First-principles data

Q: What does PBEsol+DMFT give for an intermetallic Co₃Cu(11-20) slab [R-3m] (3.7 Å thick layer)?
A: The maximum dynamically screened moment of a d shell in the paramagnetic state is 1.483 μB, the instantaneous d-shell moment (maximum over sites) is 1.825 μB and the quasiparticle mass enhancement is 4.043.

Q: What does r²SCAN+rVV10 give for the (101) surface of IrNiSn4 [P4/mmm] (7.2 Å film) (remark: doubtful)?
A: The electronic density of states near the Fermi level (within about 0.2 eV) is 0.360 states/eV per atom.

Task: estimate the HSE06@PBE result for an ordered Ge₀.₅Si₀.₅O₂(001) slab [P2₁/c] (9.4 Å thick layer).
Answer: theoretical E_g (direct) 4.574 eV

Q: What does DFT (LDA) give for Ga₆In₂AsSe₇ [P1] (well-separated dopants)?
A: The theoretical gap between the highest occupied and lowest unoccupied levels is 0.000 eV.